Computed values

Q: What does r²SCAN give for Ba2HfS6Ti (space group R-3m)?
A: The splitting of the top two valence bands is 0.09 eV.